{"formula": "GeBi2Te4", "sg": "R-3m", "xc": "LDA", "formation enthalpy [eV atom⁻¹]": -0.18, "experimental value": "formation enthalpy = -0.2218 eV/atom (298 K, EMF)"}